Simulation summary

crystal & space group & functional & formation energy [eV/atom] \\
\hline
FeGa$_2$ & Fddd & r2SCAN & -0.01 \\